{"compound": "InGaZnO₄ (amorphous, quench rate = 3 K/ps)", "system": "O atom (bonded to 3 Ga; 3.80 Å from the defect) at interstitial H (charge +1; as a hydroxyl; nearest metals Ga at 2.4 Å, In at 2.6 Å, Zn at 2.7 Å, Zn at 2.7 Å and Ga at 2.9 Å)", "method": "r2SCAN meta-GGA", "remark": "such values missed their lab check; a learned potential made the glass", "oxygen-17 quadrupolar coupling C_Q [MHz]": 4.73, "ηQ": 0.29}